Q: What does r2SCAN give for an In atom (neighbours O at 2.12, 2.21, 2.22, 2.23, 2.24 and 2.28 Å; nearest metal Ga at 2.92 Å; 3.62 Å from the defect) at interstitial H (charge 0; as H on metal; nearest metals Zn at 1.7 Å, In at 2.1 Å, Ga at 2.7 Å, Zn at 2.8 Å and Ga at 3.0 Å) in InGaZnO4 quenched into the amorphous state at 270 K ps⁻¹ (remark: a learned potential made the glass; the structure isn't a minimum in HSE06; this form is never the stable one in HSE06)?
A: The net s spin on the atom (in its PAW sphere) is -0.001 electrons, the net p spin on the atom (in its PAW sphere) is -0.001 electrons and the net d spin on the atom (in its PAW sphere) is 0.001 electrons.